DFT results

When the (001) surface of orthorhombic BaBr2 [Pnma] (19.7 Å film) is calculated with PBEsol+D3(BJ), the ionization energy is 6.12 eV. When a (110) slab of KCl (roughly 11 Å in thickness, outermost K sites occupied by Ag) is calculated with revPBE, the ionization energy is 6.61 eV. We ran GGA-PBE on the (11-20) surface of Mg2HgZnTe4 [R3m] (11.4 Å film) and found that its ionization energy is 5.33 eV. When MgSiP2(010) surface [Pna21, orthorhombic] (4.0 Å thick film) is calculated with GGA-PBEsol, the ionization energy is 5.93 eV. When ordered Ga0.75Al0.25As0.5P0.5(010) surface [Cm, monoclinic] (9.8 Å thick film) is calculated with GGA-PBE, the ionization energy is 5.20 eV. When HfSiC2(11-20) surface [R3m, rhombohedral] (6.6 Å thick film) is calculated with GGA-PBE, the ionization energy is 3.77 eV. We ran HSE06@PBE on wurtzite AlN(11-20) surface [P63mc, hexagonal] (6.3 Å thick film) and found that its ionization energy is 6.76 eV. In experiments on AlN (P63mc), the ionisation energy is 9.5 eV (air-exposed epitaxial film, unchanged after sputter and anneal, synchrotron ARUPS). When SnSi2Ge3(010) surface [Imm2, orthorhombic] (6.1 Å layer with hydrogen surface passivation) is calculated with HSE06@PBE, the ionization energy is 4.58 eV. When ordered GaAs0.5Sb0.5(11-20) surface [P3m1, trigonal] (6.3 Å thick film) is calculated with GGA-PBE, the ionization energy is 5.00 eV. We ran optB86b-vdW on the (10-10) surface of wurtzite GaN [P63mc] (5.5 Å film) and found that its ionization energy is 5.91 eV. As measured, GaN (P63mc) has an ionisation energy of 7.5 eV (p-type; sum of electron affinity and band gap). When Ga2AlAs3(100) surface [Imm2, orthorhombic] (10.1 Å thick film) is calculated with rev-vdW-DF2, the ionization energy is 5.21 eV. When ordered CdSe0.5Te0.5(11-20) surface [P3m1, trigonal] (6.8 Å thick film) is calculated with GGA-PBE, the ionization energy is 5.61 eV. We ran HSE on YScInN3(11-20) surface [P3m1, trigonal] (8.4 Å thick film) and found that its ionization energy is 3.95 eV. When ordered Ge0.25Si0.75(100) surface [Fmm2, orthorhombic] (11.7 Å layer with hydrogen surface passivation) is calculated with DFT-LDA, the ionization energy is 4.39 eV. When the (001) surface of LiAlO2 [P41212] (6.3 Å film) is calculated with GGA-PBEsol, the ionization energy is 6.39 eV. When ZnSiN2(11-20) surface [R3m, rhombohedral] (9.2 Å thick film) is calculated with DFT-LDA, the ionization energy is 5.58 eV.